With rev-vdW-DF2, we obtain for an adlayer of CHC on Rh(111) (1.01 nm² cell) an average formation energy per adsorbate at a coverage of 1.0 nm⁻², relative to gas-phase CH$_{4}$ and H$_{2}$ of 2.44 eV, an average formation energy per adsorbate at a coverage of 2.0 nm⁻², relative to gas-phase CH$_{4}$ and H$_{2}$ of 2.47 eV and an average formation energy per adsorbate at a coverage of 3.0 nm⁻², relative to gas-phase CH$_{4}$ and H$_{2}$ of 2.48 eV. Calculations on the removal of one surface atom as SiH2(g) on initially bare Si(111), with adatoms and rest atoms (2×2), after adsorbing 3.9 H per nm² (1.53 nm² cell) with r2SCAN+rVV10 (remark: not checked against measurements; an upper bound) yield a ΔE$_{removal}$ at the most favorable site found, with any ligands drawn from the surface of 4.97 eV.